First-principles data

crystal & space group & system & functional & remark & result \\
\hline
molybdenum mononitride (MoN) & P6$_{3}$/mmc & - & r²SCAN & - & root mean square atomic displacement (Mo, ∥ c, 298 K) 0.045 Å; u$_{rms}$ of Mo perpendicular to c at 298 K 0.050 Å; root mean square atomic displacement (N, ∥ c, 298 K) 0.060 Å; u$_{rms}$ of N perpendicular to c at 298 K 0.058 Å \\
stannite copper manganese tin sulfide & - & - & r²SCAN & may be too low, without LO-TO splitting & highest lattice vibrational frequency 351 cm^-1 \\
Cs$_{2}$Ni$_{3}$S$_{4}$ & P6$_{3}$/mmc & at 600 K & r2SCAN+rVV10 & - & median v$_{g}$ (heat carriers, lowest-κ direction) 1.7 km/s; median lifetime of heat-carrying phonons along the direction of lowest thermal conductivity 6.8 ps \\
Sc$_{2}$TeSe$_{2}$ & Immm & - & r2SCAN+rVV10 & - & rate of change of the top mode's frequency with pressure 4.1 cm-1/GPa; Grueneisen coefficient of the highest-lying vibrational mode 0.74; minimum mode Grüneisen parameter for frequencies at or above 50 cm-1 0.5; incompressibility 46 GPa \\
CaHgO2 & R-3m & holes & r2SCAN+SOC & - & thermoelectric power at 300 K and a carrier density of 1e+18 cm⁻³ 555 μV K⁻¹; thermoelectric power at 300 K and a carrier density of 1e+19 cm⁻³ 360 μV K⁻¹; thermoelectric power at 300 K and a carrier density of 1e+20 cm⁻³ 184 μV K⁻¹; thermoelectric power at 300 K and a carrier density of 1e+21 cm⁻³ 82 μV K⁻¹ \\
CuIrSiS$_{4}$ & Imma & - & r²SCAN & - & first moment of the normalized copper partial phonon density of states 131 cm^-1; first moment of the normalized iridium partial phonon density of states 166 cm^-1; first moment of the normalized silicon partial phonon density of states 325 cm^-1; first moment of the normalized sulfur partial phonon density of states 323 cm^-1 \\
CsGeTaS$_{5}$ & P$\bar{1}$ & - & HSE06+SOC & - & intrinsic electrical conductivity in the most conductive direction divided by the relaxation time at 900 K 0.00092 ×10¹⁸ per Ω m s; undoped electrical conductivity over relaxation time along the second principal axis at 900 K 0.00016 ×10¹⁸ per Ω m s; undoped electrical conductivity over relaxation time along the third principal axis at 900 K 7.8e-05 ×10¹⁸ per Ω m s \\
2H-molybdenum diselenide & - & conduction-band electrons & HSE06+SOC & - & maximum S²σ/τ at 300 K 26 ×10¹⁰ W/(m K² s); maximum S²σ/τ at 600 K 68 ×10¹⁰ W/(m K² s); maximum S²σ/τ at 900 K 100 ×10¹⁰ W/(m K² s) \\
ordered MoSe$_{0.5}$S$_{1.5}$ & P3m1 & holes in the valence band & HSE06+SOC & - & thermoelectric power at 300 K and a carrier density of 1e+18 cm⁻³ 461 μV K⁻¹; thermoelectric power at 300 K and a carrier density of 1e+19 cm⁻³ 266 μV K⁻¹; thermoelectric power at 300 K and a carrier density of 1e+20 cm⁻³ 98 μV K⁻¹; thermoelectric power at 300 K and a carrier density of 1e+21 cm⁻³ 33 μV K⁻¹ \\
CoFeAlO$_{4}$ & P4$_{1}$22 & - & r2SCAN+U and HSE06 & - & highest infrared-active longitudinal optical mode frequency 737 cm^-1 \\
AlTi$_{4}$N$_{3}$ MAX phase & - & - & r²SCAN & - & relative increase in electrical resistivity with temperature at 300 K 0.46 % per K; specific electrical resistance at 77 K 2.6 μΩ-cm; lowest 8 nm nanowire resistivity among the three axes at 300 K 100 μΩ-cm; current-weighted carrier mean free path ℓ (300 K) 13 nm; Drude momentum relaxation time at 300 K 39 fs; κ$_{e}$ (Wiedemann–Franz, 300 K) 16 W m⁻¹ K⁻¹ \\
2H-tungsten disulfide & - & holes in the valence band & HSE06+SOC & - & thermoelectric power at 300 K and a carrier density of 1e+18 cm⁻³ 432 μV K⁻¹; thermoelectric power at 300 K and a carrier density of 1e+19 cm⁻³ 238 μV K⁻¹; thermoelectric power at 300 K and a carrier density of 1e+20 cm⁻³ 81 μV K⁻¹; thermoelectric power at 300 K and a carrier density of 1e+21 cm⁻³ 35 μV K⁻¹ \\
tristrontium uranate (Sr$_{3}$UO$_{6}$) & P2$_{1}$/c & - & r²SCAN & - & mean Sr on-site force constant 118 N/m; mean U on-site force constant 666 N/m; mean O on-site force constant 141 N/m \\
cubic sodium tungstate & - & at 600 K & r²SCAN & - & frequency at which the normalised accumulated lattice thermal conductivity for 100 nm crystallites reaches 50% 59 cm^-1; frequency at which the normalised accumulated lattice thermal conductivity for 100 nm crystallites reaches 90% 372 cm^-1 \\
MnCrVSe$_{4}$ & Cm & - & r²SCAN & without LO-TO splitting & highest phonon wavenumber at q = 0 (without LO–TO splitting) 266 cm^-1 \\
MgZn$_{2}$Se$_{3}$ & Cc & - & r²SCAN & signs depend on the cell's orientation & lattice contribution to the linear electro-optic coefficient r$_{33}$ 0.07 pm/V; lattice contribution to the linear electro-optic coefficient r$_{62}$ 0.04 pm/V; lattice contribution to the linear electro-optic coefficient r$_{11}$ -0.02 pm/V; lattice contribution to the linear electro-optic coefficient r$_{21}$ -0.01 pm/V; lattice contribution to the linear electro-optic coefficient r$_{42}$ -0.05 pm/V; lattice contribution to the linear electro-optic coefficient r$_{23}$ -0.01 pm/V \\